{"formula": "MnNbCo4", "sg": "F-43m, no. 216", "case": "superlattice with a 1 + 1 repeat", "xc": "DFT (r2SCAN)", "mean density of states in a window of roughly ±0.4 eV centred on E_F [states/eV per atom]": 0.896, "DOS spin polarization near E_F [%]": -49.40, "maximum local spin moment [μ_B]": 3.638}
{"formula": "CaRhGeN", "sg": "P4/nmm, no. 129", "xc": "PET-OMat-S (machine-learned potential)", "isotropic shear modulus μ (Hill approximation) [GPa]": 45.66, "E_Hill [GPa]": 119.6, "C11 [GPa]": 130.7, "C12 [GPa]": 77.78, "C13 [GPa]": 84.27, "C33 [GPa]": 213.0}
{"formula": "MnCoZn2", "sg": "P4/mmm", "xc": "RPA@PBEsol", "remark": "doubtful: it includes the strain energy of another functional's geometry", "ΔE_f [eV atom⁻¹]": -0.05}
{"formula": "HfZrTi2Te8", "sg": "P21/m, no. 11", "case": "superlattice with a 2 + 2 repeat", "xc": "r2SCAN+D3(BJ)", "average volume per atom [Å3/atom]": 28.8}
{"formula": "ScNbN2", "sg": "R3m, no. 160", "xc": "DFT (PBEsol)", "ΔE_f [eV atom⁻¹]": -1.73}
{"formula": "MoIrCo2", "sg": "Ama2", "xc": "BEEF-vdW", "remark": "doubtful", "ΔE_f [eV atom⁻¹]": -0.12}
{"formula": "NbSiAs", "sg": "P4/nmm, no. 129", "xc": "DFT (PBEsol)", "ΔE_f [eV atom⁻¹]": -0.69}
{"formula": "CoIrAl2", "sg": "P4/mmm, no. 123", "case": "superlattice with a 1 + 1 repeat", "xc": "PBEsol+DMFT", "computed bandgap [eV]": 0.00}